Calculated properties

## Ti2AlO (P63/mmc)
r2SCAN results
net magnetization: 0.00 μB per atom

## half-Heusler ScPtSb
r2SCAN results
net magnetization: 0.00 μB per atom

## gallium(III) sulfide (R-3m)
optB86b-vdW results
net magnetization: 0.00 μB per atom

## LiInCl2 (I4/mcm)
HSE06+D3 results
net magnetization: 0.00 μB per atom

## Cs4Mg3Br4Cl6 (Cmce)
PBE0 results
net magnetization: 0.00 μB per atom

## Ba2SrCa2Ge2N6 (C2/m)
r2SCAN results
net magnetization: 0.00 μB per atom

## LaMg3Pd2 (P6/mmm)
r2SCAN results
net magnetization: 0.08 μB per atom

## NdBiHf2O7 (Cc)
r2SCAN results
remark: 4f moments left out
net magnetization: 0.00 μB per atom

## TiReTcTe (P4/nmm)
r2SCAN results
net magnetization: 0.00 μB per atom

## Ca2SmRh (P3m1)
r2SCAN results
remark: 4f moments left out
net magnetization: 0.00 μB per atom

## NdTiTaO6 (C2)
r2SCANh results
remark: 4f moments left out
net magnetization: 0.00 μB per atom

## Gd5Y3O12 (I212121)
r2SCAN results
remark: the magnetic order is undecided
net magnetization: 0.35 μB per atom

## indium bismuthide (P4/nmm)
vdW-DF-cx results
net magnetization: 0.00 μB per atom

## ordered W0.5Mo0.5O3 (C2)
r2SCAN+U results
net magnetization: 0.00 μB per atom

## SnC2 (Pa-3)
PBEsol results
net magnetization: 0.00 μB per atom

## Na2N2O3 (P-1)
r2SCAN+rVV10 results
net magnetization: 0.00 μB per atom

## FeCoB2 (Pmc21)
r2SCAN results
remark: the magnetic order is undecided
net magnetization: 0.00 μB per atom

## Li2Ca7Mg12P12S2 (P3m1)
HSE06 results
net magnetization: 0.00 μB per atom

## ordered RbBr0.5Cl2.5 (P21/m)
r2SCAN results
net magnetization: 0.00 μB per atom

## Ag2MgSnS4 (I-4)
r2SCAN+rVV10 results
net magnetization: 0.00 μB per atom

## WO3 (Pbcn)
HSE06 results
net magnetization: 0.00 μB per atom

## ordered Ga2Sn0.5Ge0.5Te (I-42m)
r2SCAN+rVV10 results
net magnetization: 0.00 μB per atom

## TbB3O6 (C2/c)
r2SCAN results
remark: 4f moments left out
net magnetization: 0.00 μB per atom

## ordered Ga0.5Al1.5Te3 (Pm)
r2SCAN results
net magnetization: 0.00 μB per atom